HSE06 gives Mg_Hf in baddeleyite-type hafnium oxide (net spin moment: 1 μB for charge +1, 0 μB for charge 0) (remark: the same atoms are lower as another defect; such values missed their lab check) an effective phonon energy ħΩ in charge state +1, along the +1/0 configuration coordinate of 32 meV, a ΔE_rel at q = 0, initial geometry q = +1 of 1.46 eV, a mean number of phonons emitted (Huang–Rhys factor) on relaxing in charge state 0 from the charge +1 geometry of 34, an effective phonon energy ħΩ in charge state 0, along the +1/0 configuration coordinate of 38 meV and a 0 K emission peak width (FWHM) for capture of a CBM electron by the +1 charge state of 0.61 eV.